Computed values

[B3LYP-D4/C-PCM] first transition state encountered when liquid water cleaves the Si-O bond of Si(OH)F2-OSi(OH)3 (a cluster representing SiO2), 3 further explicit waters, in pure water, associative path; at this point: Si-O forms: internuclear distance of the scissile Si–O bond to the leaving group = 1.612 angstrom, imaginary frequency magnitude = 172 1/cm, Si···O distance for the bond being formed = 2.262 angstrom, angle between the incoming and leaving groups at the reaction center = 86 °
[B3LYP-D4/C-PCM] second transition state in the aqueous cleavage of the Si-O bond of Si(OH)2F-OSi(OH)3 (a cluster model of SiO2) by HF with H3PO4, 3 further explicit waters, etchant at 1 mol/L, its parts already together, associative path; at this point: H transfer: internuclear distance of the scissile Si–O bond to the leaving group = 1.902 angstrom, imaginary frequency magnitude = 356 1/cm
[B3LYP-D4/C-PCM] first reaction intermediate formed when the H2PO4⁻ ion cleaves the Si-O bond of Si(OSiH3)F2-OSiH3 (a model cluster for SiO2) in aqueous solution, 3 further explicit waters, etchant at 1 mol/L, associative path; at this point: adduct: internuclear distance of the scissile Si–O bond to the leaving group = 1.650 angstrom
[B3LYP-D4/C-PCM] second transition state in the aqueous cleavage of the Si-O bond of Si(OH)3-OGe(OH)3 (a cluster model of SiGe's oxide) by water, 3 further explicit waters, in pure water, associative path; at this point: 2 H transfers: internuclear distance of the scissile Si–O bond to the leaving group = 1.691 angstrom, imaginary frequency magnitude = 590 1/cm